Calculated properties

α-cristobalite SiO2(101) with 4.9 single silanols per nm², band of the Mo-N stretch of NH2 bonded to Mo (mixed with the wag of NH2 bonded to Mo; one mode per cell) at the reacting site after the step O-MoCl4* + NH3 → O-MoCl3(NH2)* + HCl (earlier: MoCl5 binds at O-H and loses Cl as HCl), 1.6 nm² cell | rev-vdW-DF2 (remark: the product may have lower forms) | average interatomic distance in the bonds that stretch: 1.927 Å
(OH + H)/Si(100)-(2×1) with one pair on every dimer and all pairs oriented alike along the row, band of the O-H stretch of OH bonded to Si (one mode per cell) at the reacting site before the step O-H* + SiMe3(NMe2) → O-SiMe3* + HNMe2, 1.2 nm² cell | r2SCAN+rVV10 | average interatomic distance in the bonds that stretch: 0.963 Å | longitudinal interatomic force constant (Cartesian IFC) of the bond: 49.2 eV/Å²